ScInGa2Se6 (#146) | PBEsol | D_calc: 5.596 g/cm3 | mean nearest-neighbour distance: 2.573 Å | a: 6.639 Å | c lattice constant: 18.03 Å | mean bond length between the Se site and its 4 nearest neighbours: 2.662 Å